Computed values

r²SCAN+U predicts that MoSi2O5(AsO4) (space group Pc) (remark: the magnetic order is undecided) has a maximum on-site magnetic moment of 0.42 μB, a volume magnetization μ_0M of 0.00 T and a magnetic energy difference ΔE = E_other − E_FM (lowest-energy other order) of -1 meV per magnetic atom.
r²SCAN+D3 gives I (space group Immm, No. 71) an E_form of 0.09 eV atom⁻¹.
r²SCAN+U predicts that Cr3O5 (space group P-1, No. 2) has an E_form of -2.20 eV atom⁻¹.
HSEsol gives K2CuAuCl6 (space group P-1, No. 2) a calculated VBM–CBM gap of 1.39 eV.